According to DFT (PBE), the (010) surface of WMo in Cmmm (11.2 Å film) has an E_vac − EF of 4.6 eV.
At the DFT-LDA level, the (11-20) surface plane of ordered Mg₀.₂Zn₀.₈S in R3m (d_slab = 3.9 Å) shows a theoretical bandgap of 3.2 eV.
According to HSE06@PBE, a 2D form of 2H-Te₂W (1L nanosheet) has a VBM depth below vacuum of 4.7 eV.
According to MACE-MPA-0 (machine-learned potential), Zr substituting for In in ScInAlN3 in P3m1 (1 in 4) has a substitution energy of -3.9 eV.